crystal, case, theory, remark, (+2/+1) charge transition level above the VBM of 4H-SiC [eV]
one C atom replacing Si in the vicinity of the SiO2/4H-SiC(11-20) interface, "2.1 Å into the amorphous SiO2 from interface 2, at a site bonded to 4 O", HISS, one site in one model; not converged with the cell's size; the same calculation in HSE06 missed its lab check, 0.80